First-principles data

r2SCAN with HSE06's shift gives amorphous Sb35Ge7Se58 (remark: a learned potential made the glass) a refractive index (1550 nm) of 3.244.

r2SCAN+rVV10 gives melt-quenched amorphous 68.9SnO2-21.9ZnO-9.3Al2O3 (mol%) (remark: a learned potential made the glass; this method failed its lab check; its conductivities tend to be low) a diffuson thermal conductivity (Allen-Feldman) at 300 K of 0.821 W m⁻¹ K⁻¹ and a thermal diffusivity at 300 K of 0.326 mm²/s.

hybrid DFT (HSE06) gives a C interstitial (C_i) in melt-quenched amorphous Ta28.57O71.43 (site average) (remark: this method failed its lab check; a learned potential made the glass) an ε(−1/−4) − E_v of 3.88 eV, an E_c − ε(−1/−4) of 1.01 eV, an ε(+2/−2) − E_v of 3.82 eV, an E_c − ε(+2/−2) of 1.06 eV, an ε(+2/−4) − E_v of 3.87 eV and an E_c − ε(+2/−4) of 1.02 eV.

r2SCAN+rVV10 predicts that melt-quenched amorphous 66SnO2-25MgO-9SiO2 (mol%) (remark: a learned potential made the glass) has a 300 K min. thermal conductivity (Cahill-Pohl) of 1.0 W m⁻¹ K⁻¹, a high-temperature amorphous limit of thermal conductivity (Cahill–Pohl) of 1.1 W m⁻¹ K⁻¹, a longitudinal speed of sound of 5.35 km/s and a shear wave velocity of 2.85 km/s.